Simulation summary

## sodium molybdate (space group C2/m)
PBEsol results
calculated band gap: 3.94 eV
measured: Na2MoO4 (Fd-3m): optical gap 4.57 eV (absorption edge from [F(R)hv]^2 plot, UV-Vis diffuse reflectance)

## Re47Sn (space group P-62m)
PBEsol results
volume: 14.6 Å³/atom

## In2AsP (strain: −1%)
golden rule on k·p from HSE with spin-orbit coupling, exact exchange interpolated by composition results
radiative coefficient B: 0.822 10⁻¹⁰ cm³/s

## Al2SeS2 (space group I4_1md)
HSE06 results
calculated least direct gap: 3.93 eV

## SrLaGa (space group Cmcm)
PBE results
density: 4.45 g/cm³
cohesive energy: 3.18 eV/atom
states at Fermi level: 1.41 per eV per atom

## RaAl2Ge2 (space group P4/nmm), (1 0 0) surface plane
r2SCAN results
work function: 3.42 eV

## perovskite KZnF3 (space group Pm-3m)
HSE06 results
calculated band gap: 6.36 eV

## Ca2GaPaO6 (space group P2_1/c)
r2SCAN results
density: 6.19 g/cm³
energy above competing phases: 64 meV/atom
cohesive energy: 6.22 eV/atom

## La2Os2I (space group P-6m2), face: (0 0 1)
r²SCAN, with faces that a learned potential relaxed and DFT didn't results
formation energy of a 5 nm particle, from slabs that a learned potential relaxed and DFT didn't: -0.473 eV per atom

## PbAs2O6 (space group P-31m)
r2SCAN results
density: 6.57 g/cm³
energy above competing phases: -67 meV/atom
cohesive energy: 4.24 eV/atom
measured: density 6.42 g/cm³ (288 K)

## calcite-type cadmium carbonate
r2SCAN results
formation energy: -1.50 eV/atom
measured: formation enthalpy -750.6 kJ/mol

## T2-MgAl2C2 (space group P-3m1)
r2SCAN results
formation energy: -0.19 eV/atom

## sodium azide (space group R-3m), (01-12) surface plane
r²SCAN+rVV10 results
surface energy: 0.22 J/m2

## Na8AuSc7O16 (space group C2/m)
r2SCAN results
energy above competing phases: 43 meV/atom

## LaRhGe (space group Pmmn)
r²SCAN+rVV10 results
volume: 21.7 Å³/atom

## CaAu (space group I4_1/amd)
PBE results
net magnetic moment: 0.00 μB/atom